DFT results

SrPr2Sc2O7 [#139]; DFT-PBEsol; D(E) averaged from about 0.4 eV below to about 0.4 eV above E_F 0.938 states/eV per atom; spin polarization ratio near the Fermi energy 99.93 %; largest on-site spin moment 1.887 μ_B
MgCr3VS8 [#160]; mTASK; largest on-site spin moment 3.310 μ_B